Relaxed structures from a DFT study of the etch step *In + *OH + HCl(g) + H2O(g) → *In-Cl + H2O(g) + H2O(g) (HCl turning OH into H2O, with H2O as the proton's relay) on hydroxylated bixbyite In2O3(111), with 3.4 bridging OH per nm²

They can include metastable forms, forms that only their symmetry keeps from distorting, and reference structures, such as a clean host or a free molecule. Many lattices were held, and may come from another functional. Learned potentials proposed many of the starting structures, and made any amorphous part.

A slab (1 Cl, 15 H, 48 In and 79 O atoms), relaxed in r2SCAN+rVV10 with the first 49 atoms held:
143
Lattice="14.3236 0 0 -7.1618 12.4046 0 0 0 27.5" pbc="T T F"
H 4.276 0.312 6.001
H 11.913 3.546 6
H 5.291 8.563 6
H 0.086 6.326 6.257
H -1.729 9.163 6.256
H 1.632 9.319 6.257
O 4.125 0.157 6.938
O 12.12 3.493 6.937
O 5.232 8.755 6.94
O -0.043 6.332 7.211
O 1.694 9.202 7.21
O -1.659 9.272 7.21
O 3.449 5.996 7.621
O -3.697 6.417 7.621
O 0.241 12.394 7.621
O 8.838 3.029 7.812
O 5.363 3.233 7.812
O 7.277 6.14 7.812
O 10.528 0.131 7.859
O 2.008 3.218 7.858
O 8.942 9.053 7.859
In -1.904 5.331 8.169
In 3.492 8.091 8.17
In -1.595 11.385 8.169
In 3.666 1.933 8.328
In 7.031 1.986 8.265
In 10.812 2.209 8.328
In 9.084 5.096 8.264
In 5.364 5.319 8.264
In 7 8.26 8.328
In -0.003 8.269 8.389
In 1.7 5.216 8.525
In -3.497 8.32 8.525
In 1.79 11.269 8.525
In 0.347 2.245 8.673
In -5.394 10.978 8.673
In 5.04 11.583 8.672
O 1.87 0.644 8.817
O 12.826 1.298 8.816
O 6.782 10.46 8.818
O -0.257 4.351 9.133
O 3.517 10.007 9.134
O -3.268 10.448 9.133
O 5.279 0.783 9.196
O 11.002 4.181 9.196
O 5.197 7.437 9.195
O -1.653 7.294 9.305
O 1.667 7.327 9.305
O -0.021 10.185 9.306
O 7.34 2.22 10.346
O 5.46 4.941 10.329
O 8.723 5.183 10.346
O 3.475 2.355 10.519
O 7.452 8.203 10.534
O 10.541 1.825 10.568
O 1.945 4.891 10.691
O -3.911 8.264 10.691
O 1.956 11.65 10.733
O 0.296 2.024 10.849
O -5.563 11.145 10.843
O 5.258 11.642 10.859
In 2.059 0.876 11.163
In 5.404 1.304 11.195
In 12.546 1.345 11.169
In 10.498 4.024 11.217
In 5.574 7.066 11.212
In 6.89 10.178 11.175
In 0.01 4.149 11.316
In -3.588 10.328 11.307
In 3.57 10.333 11.348
In 7.165 4.108 11.381
In 3.819 4.228 11.467
In 1.793 6.944 11.464
In 8.906 6.969 11.483
In -2.059 7.38 11.46
In 0.26 10.492 11.483
In 8.767 1.175 11.585
O -0.28 6.262 11.786
O 1.882 9.038 11.817
O -1.608 9.53 11.769
O -1.918 3.392 11.945
O -3.262 12.386 11.949
O 5.19 9.037 11.969
O 6.858 0.081 12.149
O 10.845 5.905 12.148
O 3.769 6.43 12.133
O 5.58 3.049 12.382
O 8.895 3.256 12.423
O 6.998 6.012 12.396
O 12.691 0.944 13.311
O 1.651 1.001 13.307
O 7.222 10.463 13.3
O 0.284 3.963 13.498
O 3.317 4.088 13.475
O 9.032 7.456 13.491
O -3.911 10.178 13.456
O 3.602 10.665 13.562
O 9.075 0.723 13.707
O 1.505 7.003 13.829
O -1.863 7.616 13.797
O 0.319 10.272 13.832
In -0.324 6.052 13.981
In 2.065 9.112 14.029
In -1.81 9.673 13.955
In -1.656 3.089 14.109
In 5.394 9.404 14.137
In -3.728 12.345 14.111
In -7.12 12.39 14.211
In 7.113 0.082 14.319
In 3.51 6.062 14.336
In -3.655 6.334 14.352
In 10.968 0.203 14.482
In 1.892 2.947 14.501
In 8.958 2.956 14.519
In 5.197 3.204 14.465
In 7.29 6.28 14.48
In 8.763 9.281 14.477
O -1.972 5.079 14.824
O 3.838 8.112 14.802
O -1.909 11.574 14.819
O 7.009 2.19 14.871
O 8.969 5.046 14.939
O 5.467 5.254 14.927
O 10.922 2.317 14.975
O 3.665 1.844 15.062
O 6.941 8.292 15.083
O 0.039 1.946 15.417
O -5.451 11.41 15.409
O 5.623 11.386 15.356
O 2.172 4.803 15.722
O -4.05 8.155 15.703
H 2.864 8.69 16.266
H 5.507 11.371 16.314
H -0.112 1.955 16.37
O 2.045 9.238 16.352
H -5.38 11.547 16.36
O 0.218 12.127 16.545
H 2.38 10.118 16.637
H 2.352 4.77 16.667
H -4.163 8.028 16.65
H -0.233 11.301 16.757
H 1.148 12.071 16.862
Cl 3.172 12.079 16.951

A slab (1 Cl, 15 H, 48 In and 79 O atoms), relaxed in r2SCAN+rVV10 with the first 49 atoms held:
143
Lattice="14.3236 0 0 -7.1618 12.4046 0 0 0 27.5" pbc="T T F"
H 4.276 0.312 6.001
H 11.913 3.546 6
H 5.291 8.563 6
H 0.086 6.326 6.257
H -1.729 9.163 6.256
H 1.632 9.319 6.257
O 4.125 0.157 6.938
O 12.12 3.493 6.937
O 5.232 8.755 6.94
O -0.043 6.332 7.211
O 1.694 9.202 7.21
O -1.659 9.272 7.21
O 3.449 5.996 7.621
O -3.697 6.417 7.621
O 0.241 12.394 7.621
O 8.838 3.029 7.812
O 5.363 3.233 7.812
O 7.277 6.14 7.812
O 10.528 0.131 7.859
O 2.008 3.218 7.858
O 8.942 9.053 7.859
In -1.904 5.331 8.169
In 3.492 8.091 8.17
In -1.595 11.385 8.169
In 3.666 1.933 8.328
In 7.031 1.986 8.265
In 10.812 2.209 8.328
In 9.084 5.096 8.264
In 5.364 5.319 8.264
In 7 8.26 8.328
In -0.003 8.269 8.389
In 1.7 5.216 8.525
In -3.497 8.32 8.525
In 1.79 11.269 8.525
In 0.347 2.245 8.673
In -5.394 10.978 8.673
In 5.04 11.583 8.672
O 1.87 0.644 8.817
O 12.826 1.298 8.816
O 6.782 10.46 8.818
O -0.257 4.351 9.133
O 3.517 10.007 9.134
O -3.268 10.448 9.133
O 5.279 0.783 9.196
O 11.002 4.181 9.196
O 5.197 7.437 9.195
O -1.653 7.294 9.305
O 1.667 7.327 9.305
O -0.021 10.185 9.306
O 7.322 2.256 10.329
O 5.441 4.939 10.333
O 8.705 5.194 10.337
O 10.55 1.829 10.548
O 3.47 2.356 10.527
O 7.444 8.208 10.537
O 1.943 4.885 10.692
O -3.912 8.282 10.701
O 1.965 11.645 10.719
O 0.298 2.029 10.853
O -5.552 11.135 10.861
O 5.263 11.644 10.863
In 2.054 0.868 11.176
In 5.381 1.321 11.186
In 12.554 1.351 11.156
In 10.495 4.036 11.211
In 5.564 7.066 11.212
In 6.897 10.18 11.189
In 0.001 4.154 11.329
In 3.575 10.326 11.328
In 7.157 4.126 11.383
In -3.557 10.326 11.359
In 8.76 1.192 11.505
In 3.811 4.231 11.476
In 1.777 6.931 11.464
In 8.902 6.977 11.482
In -2.069 7.393 11.474
In 0.254 10.487 11.467
O -0.285 6.256 11.785
O 1.89 9.028 11.795
O -1.593 9.546 11.83
O -1.93 3.386 11.958
O 5.189 9.036 11.971
O -3.269 12.395 11.963
O 6.861 0.098 12.064
O 10.805 5.903 12.134
O 3.758 6.438 12.148
O 5.595 3.041 12.408
O 8.889 3.261 12.401
O 6.975 6.013 12.403
O 1.648 0.995 13.328
O 12.696 0.953 13.303
O 7.194 10.473 13.336
O 0.27 3.977 13.518
O 3.318 4.085 13.479
O 8.986 7.464 13.49
O -3.861 10.19 13.548
O 3.617 10.661 13.547
O 9.078 0.761 13.606
O -1.933 7.583 13.696
O 1.481 7 13.836
O 0.391 10.339 13.783
In -0.375 6.084 14.003
In 2.075 9.099 13.983
In -1.672 3.086 14.126
In 5.379 9.388 14.136
In -1.716 9.638 14.117
In -3.704 12.347 14.13
In 7.131 0.101 14.189
In -7.131 12.394 14.236
In 3.494 6.061 14.347
In 10.95 0.208 14.38
In 10.639 6.335 14.352
In 8.956 2.949 14.489
In 1.881 2.954 14.497
In 5.2 3.19 14.483
In 7.278 6.287 14.486
In 8.778 9.276 14.514
O -2.01 5.057 14.822
O 3.795 8.129 14.834
O -1.83 11.661 14.788
O 7.026 2.138 14.929
O 8.942 5.021 14.908
O 5.458 5.245 14.947
O 10.905 2.256 15.038
O 3.653 1.854 15.082
O 6.916 8.302 15.092
O 0.019 1.95 15.428
O -5.489 11.413 15.447
O 5.506 11.479 15.42
O 2.189 4.799 15.745
O -4.223 7.993 15.755
O 2.487 12.043 16.247
O 1.94 9.446 16.34
H -0.113 1.98 16.383
H -3.556 8.284 16.389
Cl -0.968 8.72 16.442
H 2.598 8.731 16.438
H 5.568 11.403 16.378
H -5.406 11.542 16.399
H 2.316 11.092 16.459
H 1.02 9.123 16.558
H 2.454 4.715 16.667
H 9.724 0.136 17.068

A slab (1 Cl, 15 H, 48 In and 79 O atoms), relaxed in r2SCAN+rVV10 with the first 49 atoms held:
143
Lattice="14.3236 0 0 -7.1618 12.4046 0 0 0 27.5" pbc="T T F"
H 4.276 0.312 6.001
H 11.913 3.546 6
H 5.291 8.563 6
H 0.086 6.326 6.257
H -1.729 9.163 6.256
H 1.632 9.319 6.257
O 4.125 0.157 6.938
O 12.12 3.493 6.937
O 5.232 8.755 6.94
O -0.043 6.332 7.211
O 1.694 9.202 7.21
O -1.659 9.272 7.21
O 3.449 5.996 7.621
O -3.697 6.417 7.621
O 0.241 12.394 7.621
O 8.838 3.029 7.812
O 5.363 3.233 7.812
O 7.277 6.14 7.812
O 10.528 0.131 7.859
O 2.008 3.218 7.858
O 8.942 9.053 7.859
In -1.904 5.331 8.169
In 3.492 8.091 8.17
In -1.595 11.385 8.169
In 3.666 1.933 8.328
In 7.031 1.986 8.265
In 10.812 2.209 8.328
In 9.084 5.096 8.264
In 5.364 5.319 8.264
In 7 8.26 8.328
In -0.003 8.269 8.389
In 1.7 5.216 8.525
In -3.497 8.32 8.525
In 1.79 11.269 8.525
In 0.347 2.245 8.673
In -5.394 10.978 8.673
In 5.04 11.583 8.672
O 1.87 0.644 8.817
O 12.826 1.298 8.816
O 6.782 10.46 8.818
O -0.257 4.351 9.133
O 3.517 10.007 9.134
O -3.268 10.448 9.133
O 5.279 0.783 9.196
O 11.002 4.181 9.196
O 5.197 7.437 9.195
O -1.653 7.294 9.305
O 1.667 7.327 9.305
O -0.021 10.185 9.306
O 7.332 2.236 10.34
O 5.456 4.934 10.331
O 8.725 5.19 10.346
O 3.473 2.358 10.527
O 7.457 8.205 10.528
O 10.546 1.831 10.558
O 1.937 4.891 10.696
O -3.907 8.271 10.696
O 1.961 11.646 10.721
O -5.558 11.145 10.848
O 0.293 2.025 10.852
O 5.261 11.646 10.858
In 2.053 0.876 11.173
In 5.39 1.317 11.187
In 12.546 1.342 11.177
In 10.5 4.032 11.216
In 5.569 7.069 11.213
In 6.892 10.18 11.177
In 0.003 4.15 11.321
In -3.582 10.334 11.313
In 7.163 4.119 11.382
In 3.572 10.324 11.352
In 8.768 1.181 11.54
In 3.812 4.235 11.476
In 1.79 6.949 11.477
In 8.906 6.976 11.48
In -2.059 7.383 11.463
In 0.273 10.471 11.468
O -0.285 6.262 11.794
O 1.881 9.035 11.837
O -1.606 9.53 11.774
O -1.925 3.389 11.953
O 5.205 9.038 11.957
O -3.265 12.393 11.962
O 6.848 0.069 12.087
O 3.765 6.418 12.128
O 10.847 5.91 12.15
O 5.598 3.038 12.405
O 8.89 3.265 12.413
O 6.995 6.018 12.397
O 12.678 0.949 13.327
O 1.642 0.998 13.32
O 7.225 10.469 13.309
O 0.271 3.958 13.505
O 3.321 4.083 13.485
O 9.036 7.465 13.485
O -3.89 10.191 13.483
O 3.609 10.665 13.529
O 9.061 0.746 13.648
O 1.493 7.007 13.848
O -1.864 7.625 13.814
O 0.322 10.292 13.818
In -0.33 6.049 13.989
In -1.794 9.686 13.958
In -1.677 3.08 14.122
In 2.103 9.114 14.091
In 5.394 9.405 14.139
In -3.729 12.351 14.123
In 7.119 0.078 14.21
In -7.136 12.389 14.233
In 3.508 6.066 14.348
In 10.663 6.337 14.354
In 10.939 0.181 14.481
In 1.883 2.947 14.501
In 8.949 2.95 14.501
In 5.198 3.189 14.479
In 7.283 6.284 14.48
In 8.765 9.283 14.485
O 3.858 8.104 14.737
O -1.984 5.074 14.825
O -1.868 11.614 14.827
O 7.011 2.126 14.928
O 8.956 5.039 14.932
O 5.475 5.233 14.937
O 10.897 2.307 15.011
O 3.66 1.842 15.079
O 6.949 8.291 15.086
O 0.032 1.946 15.43
O -5.45 11.413 15.42
O 5.606 11.374 15.374
O 2.171 4.791 15.726
O -4.071 8.135 15.721
O 1.806 9.735 16.241
H 0.876 9.981 16.336
H 5.416 11.354 16.32
H -0.104 1.956 16.384
H 2.304 10.643 16.363
H -5.386 11.538 16.374
O 3.023 11.94 16.367
H 2.341 4.768 16.673
H -4.235 7.977 16.657
H 9.819 0.276 16.862
Cl -0.47 11.817 17.445
H 0.467 11.79 18.322

A slab (1 Cl, 15 H, 48 In and 79 O atoms), relaxed in r2SCAN+rVV10 with the first 49 atoms held:
143
Lattice="14.3236 0 0 -7.1618 12.4046 0 0 0 27.5" pbc="T T F"
H 4.276 0.312 6.001
H 11.913 3.546 6
H 5.291 8.563 6
H 0.086 6.326 6.257
H -1.729 9.163 6.256
H 1.632 9.319 6.257
O 4.125 0.157 6.938
O 12.12 3.493 6.937
O 5.232 8.755 6.94
O -0.043 6.332 7.211
O 1.694 9.202 7.21
O -1.659 9.272 7.21
O 3.449 5.996 7.621
O -3.697 6.417 7.621
O 0.241 12.394 7.621
O 8.838 3.029 7.812
O 5.363 3.233 7.812
O 7.277 6.14 7.812
O 10.528 0.131 7.859
O 2.008 3.218 7.858
O 8.942 9.053 7.859
In -1.904 5.331 8.169
In 3.492 8.091 8.17
In -1.595 11.385 8.169
In 3.666 1.933 8.328
In 7.031 1.986 8.265
In 10.812 2.209 8.328
In 9.084 5.096 8.264
In 5.364 5.319 8.264
In 7 8.26 8.328
In -0.003 8.269 8.389
In 1.7 5.216 8.525
In -3.497 8.32 8.525
In 1.79 11.269 8.525
In 0.347 2.245 8.673
In -5.394 10.978 8.673
In 5.04 11.583 8.672
O 1.87 0.644 8.817
O 12.826 1.298 8.816
O 6.782 10.46 8.818
O -0.257 4.351 9.133
O 3.517 10.007 9.134
O -3.268 10.448 9.133
O 5.279 0.783 9.196
O 11.002 4.181 9.196
O 5.197 7.437 9.195
O -1.653 7.294 9.305
O 1.667 7.327 9.305
O -0.021 10.185 9.306
O 7.31 2.248 10.335
O 5.452 4.947 10.339
O 8.718 5.219 10.342
O 10.551 1.839 10.526
O 3.48 2.344 10.534
O 7.451 8.215 10.539
O 1.939 4.883 10.7
O -3.914 8.28 10.705
O 1.96 11.648 10.693
O 0.289 2.019 10.858
O -5.557 11.142 10.855
O 5.262 11.648 10.853
In 2.058 0.876 11.185
In 5.418 1.286 11.214
In 12.533 1.347 11.181
In 10.495 4.047 11.213
In 5.567 7.067 11.218
In 6.886 10.188 11.172
In -0.001 4.139 11.328
In -3.582 10.331 11.325
In 3.571 10.338 11.319
In 7.162 4.136 11.396
In 8.758 1.2 11.479
In 3.82 4.217 11.485
In 1.787 6.927 11.464
In 8.894 6.987 11.505
In -2.062 7.385 11.455
In 0.269 10.487 11.455
O -0.299 6.259 11.8
O 1.888 9.026 11.787
O -1.601 9.513 11.786
O -1.938 3.393 11.964
O 5.188 9.039 11.954
O -3.259 12.377 11.967
O 6.869 0.036 12.144
O 10.845 5.934 12.149
O 3.763 6.429 12.15
O 5.593 3.042 12.4
O 8.89 3.307 12.388
O 6.996 6.039 12.422
O 12.649 0.942 13.326
O 1.661 0.984 13.336
O 7.185 10.504 13.311
O 9.14 0.828 13.48
O 0.267 3.94 13.509
O 3.326 4.073 13.49
O 9.023 7.487 13.524
O -3.878 10.195 13.526
O 3.605 10.666 13.504
O 1.487 6.98 13.827
O 0.375 10.207 13.821
O -1.881 7.629 13.9
In -0.342 6.029 13.99
In 2.108 9.086 13.98
In -1.748 9.697 13.957
In -1.696 3.047 14.135
In 5.34 9.433 14.115
In -3.663 12.353 14.138
In 0.001 0.012 14.228
In 10.661 6.308 14.34
In 0.172 12.399 14.348
In 3.499 6.054 14.355
In 10.838 0.171 14.499
In 1.895 2.938 14.499
In 8.965 2.925 14.486
In 5.243 3.165 14.492
In 7.299 6.261 14.528
In 8.726 9.322 14.463
O -1.989 5.045 14.82
O 9.007 5.006 14.836
O 3.777 8.145 14.815
O -1.784 11.601 14.82
O 7.046 2.088 14.876
O 5.462 5.238 14.928
O 3.677 1.839 15.086
O 10.902 2.251 15.082
O 6.874 8.355 15.06
O 0.035 1.94 15.435
O -5.499 11.402 15.437
O 5.466 11.47 15.428
O 2.162 4.793 15.736
O 1.934 11.876 15.731
O -4.343 7.966 15.88
H -0.11 1.95 16.389
H 5.521 11.344 16.383
H -5.44 11.517 16.392
H -3.725 8.292 16.543
H 2.401 4.732 16.667
H 8.714 7.108 16.675
H 1.868 12.109 16.663
H 7.211 7.47 16.772
O 7.821 6.715 16.885
H 7.656 5.053 17.452
Cl 7.534 3.787 17.761

A slab (1 Cl, 11 H, 48 In and 77 O atoms), relaxed in r2SCAN+rVV10 with the first 49 atoms held:
137
Lattice="14.3236 0 0 -7.1618 12.4046 0 0 0 27.5" pbc="T T F"
H 4.276 0.312 6.001
H 11.913 3.546 6
H 5.291 8.563 6
H 0.086 6.326 6.257
H -1.729 9.163 6.256
H 1.632 9.319 6.257
O 4.125 0.157 6.938
O 12.12 3.493 6.937
O 5.232 8.755 6.94
O -0.043 6.332 7.211
O 1.694 9.202 7.21
O -1.659 9.272 7.21
O 3.449 5.996 7.621
O -3.697 6.417 7.621
O 0.241 12.394 7.621
O 8.838 3.029 7.812
O 5.363 3.233 7.812
O 7.277 6.14 7.812
O 10.528 0.131 7.859
O 2.008 3.218 7.858
O 8.942 9.053 7.859
In -1.904 5.331 8.169
In 3.492 8.091 8.17
In -1.595 11.385 8.169
In 3.666 1.933 8.328
In 7.031 1.986 8.265
In 10.812 2.209 8.328
In 9.084 5.096 8.264
In 5.364 5.319 8.264
In 7 8.26 8.328
In -0.003 8.269 8.389
In 1.7 5.216 8.525
In -3.497 8.32 8.525
In 1.79 11.269 8.525
In 0.347 2.245 8.673
In -5.394 10.978 8.673
In 5.04 11.583 8.672
O 1.87 0.644 8.817
O 12.826 1.298 8.816
O 6.782 10.46 8.818
O -0.257 4.351 9.133
O 3.517 10.007 9.134
O -3.268 10.448 9.133
O 5.279 0.783 9.196
O 11.002 4.181 9.196
O 5.197 7.437 9.195
O -1.653 7.294 9.305
O 1.667 7.327 9.305
O -0.021 10.185 9.306
O 7.314 2.246 10.333
O 5.446 4.942 10.333
O 8.717 5.214 10.334
O 10.551 1.839 10.535
O 3.48 2.346 10.529
O 7.448 8.218 10.537
O 1.94 4.882 10.697
O -3.908 8.279 10.695
O 1.963 11.644 10.704
O 0.285 2.015 10.858
O -5.566 11.142 10.864
O 5.265 11.645 10.862
In 2.06 0.877 11.176
In 5.414 1.282 11.212
In 12.533 1.34 11.194
In 10.504 4.048 11.214
In 5.563 7.062 11.208
In 6.887 10.184 11.19
In -0.001 4.137 11.327
In -3.581 10.332 11.324
In 3.577 10.342 11.335
In 7.159 4.133 11.378
In 8.756 1.2 11.476
In 3.816 4.217 11.48
In 1.787 6.931 11.466
In 8.904 6.986 11.481
In -2.058 7.389 11.463
In 0.264 10.487 11.466
O -0.292 6.251 11.785
O 1.903 9.033 11.798
O -1.604 9.526 11.786
O -1.936 3.377 11.974
O 5.188 9.028 11.96
O -3.264 12.383 11.962
O 6.867 0.045 12.147
O 10.846 5.925 12.149
O 3.764 6.425 12.149
O 5.596 3.039 12.393
O 8.886 3.333 12.392
O 6.992 6.032 12.394
O 1.666 1 13.32
O 12.639 0.92 13.362
O 7.148 10.489 13.363
O 9.112 0.846 13.48
O 0.265 3.944 13.508
O 3.323 4.072 13.486
O 9.029 7.487 13.484
O -3.888 10.199 13.501
O 3.655 10.667 13.555
O 1.484 6.984 13.821
O -1.865 7.619 13.824
O 0.364 10.204 13.819
In -0.347 6.029 13.978
In 2.105 9.096 13.991
In -1.776 9.682 13.977
In -1.696 3.055 14.146
In 5.361 9.341 14.123
In -3.667 12.349 14.137
In 0.033 0.024 14.221
In 7.309 0.007 14.354
In 3.489 6.047 14.354
In 10.656 6.348 14.355
In 10.794 0.197 14.508
In 1.893 2.942 14.504
In 8.948 2.962 14.473
In 5.23 3.167 14.475
In 7.285 6.272 14.474
In 8.754 9.296 14.5
O -2.002 5.058 14.816
O 3.768 8.125 14.812
O -1.79 11.603 14.814
O 7.043 2.125 14.921
O 8.962 5.051 14.927
O 5.465 5.235 14.923
O 3.676 1.841 15.081
O 10.874 2.285 15.063
O 6.92 8.277 15.066
O 0.039 1.959 15.422
O -5.462 11.422 15.409
O 2.163 4.796 15.73
O -4.099 8.138 15.728
O 1.881 11.9 15.714
Cl 5.489 11.477 16.054
H -0.121 1.894 16.372
H -5.458 11.54 16.366
H 2.348 4.765 16.674
H -4.227 7.996 16.672
H 1.84 12.019 16.668

A slab (1 Cl, 11 H, 48 In and 77 O atoms), relaxed in r2SCAN+rVV10 with the first 49 atoms held:
137
Lattice="14.3236 0 0 -7.1618 12.4046 0 0 0 27.5" pbc="T T F"
H 4.276 0.312 6.001
H 11.913 3.546 6
H 5.291 8.563 6
H 0.086 6.326 6.257
H -1.729 9.163 6.256
H 1.632 9.319 6.257
O 4.125 0.157 6.938
O 12.12 3.493 6.937
O 5.232 8.755 6.94
O -0.043 6.332 7.211
O 1.694 9.202 7.21
O -1.659 9.272 7.21
O 3.449 5.996 7.621
O -3.697 6.417 7.621
O 0.241 12.394 7.621
O 8.838 3.029 7.812
O 5.363 3.233 7.812
O 7.277 6.14 7.812
O 10.528 0.131 7.859
O 2.008 3.218 7.858
O 8.942 9.053 7.859
In -1.904 5.331 8.169
In 3.492 8.091 8.17
In -1.595 11.385 8.169
In 3.666 1.933 8.328
In 7.031 1.986 8.265
In 10.812 2.209 8.328
In 9.084 5.096 8.264
In 5.364 5.319 8.264
In 7 8.26 8.328
In -0.003 8.269 8.389
In 1.7 5.216 8.525
In -3.497 8.32 8.525
In 1.79 11.269 8.525
In 0.347 2.245 8.673
In -5.394 10.978 8.673
In 5.04 11.583 8.672
O 1.87 0.644 8.817
O 12.826 1.298 8.816
O 6.782 10.46 8.818
O -0.257 4.351 9.133
O 3.517 10.007 9.134
O -3.268 10.448 9.133
O 5.279 0.783 9.196
O 11.002 4.181 9.196
O 5.197 7.437 9.195
O -1.653 7.294 9.305
O 1.667 7.327 9.305
O -0.021 10.185 9.306
O 7.323 2.236 10.341
O 5.45 4.941 10.335
O 8.719 5.199 10.34
O 10.546 1.835 10.546
O 3.477 2.35 10.531
O 7.452 8.211 10.533
O 1.943 4.886 10.696
O -3.91 8.275 10.697
O 1.956 11.648 10.707
O 0.292 2.022 10.854
O -5.562 11.143 10.855
O 5.266 11.646 10.855
In 2.056 0.876 11.18
In 5.408 1.292 11.207
In 12.541 1.345 11.174
In 10.498 4.039 11.215
In 5.567 7.066 11.213
In 6.89 10.181 11.184
In 0.003 4.144 11.321
In -3.583 10.332 11.322
In 3.575 10.332 11.323
In 7.161 4.123 11.384
In 8.761 1.19 11.518
In 3.817 4.223 11.482
In 1.788 6.936 11.466
In 8.903 6.979 11.484
In -2.06 7.387 11.464
In 0.261 10.486 11.465
O -0.289 6.256 11.788
O 1.887 9.033 11.797
O -1.609 9.53 11.787
O -1.93 3.389 11.956
O 5.196 9.033 11.962
O -3.265 12.386 11.963
O 6.862 0.055 12.145
O 3.764 6.43 12.148
O 10.84 5.92 12.15
O 5.591 3.042 12.397
O 8.891 3.297 12.41
O 6.994 6.024 12.398
O 12.667 0.943 13.322
O 1.648 0.989 13.328
O 7.189 10.48 13.333
O 0.27 3.951 13.504
O 3.321 4.084 13.49
O 9.023 7.476 13.491
O -3.896 10.198 13.498
O 3.622 10.674 13.496
O 9.099 0.793 13.564
O 1.488 7 13.828
O -1.868 7.617 13.816
O 0.349 10.224 13.825
In -0.338 6.039 13.982
In 2.101 9.117 13.995
In -1.789 9.677 13.979
In -1.682 3.068 14.125
In 5.365 9.409 14.134
In -3.696 12.347 14.132
In -7.15 12.401 14.237
In 7.238 0.022 14.329
In 3.491 6.071 14.355
In 10.655 6.339 14.355
In 10.899 0.186 14.462
In 1.888 2.942 14.498
In 8.955 2.944 14.5
In 5.215 3.181 14.478
In 7.281 6.284 14.48
In 8.752 9.292 14.493
O -1.994 5.063 14.816
O 3.778 8.156 14.805
O -1.825 11.6 14.816
O 7.027 2.126 14.912
O 8.957 5.041 14.924
O 5.46 5.248 14.926
O 10.903 2.273 15.035
O 3.666 1.842 15.076
O 6.913 8.298 15.076
O 0.029 1.947 15.43
O -5.486 11.411 15.434
O 5.488 11.46 15.42
O 2.152 4.803 15.722
O -4.087 8.138 15.716
Cl 1.994 11.713 16.225
H -0.109 1.96 16.384
H 5.481 11.352 16.379
H -5.41 11.533 16.387
H 2.316 4.784 16.67
H -4.176 8.02 16.667
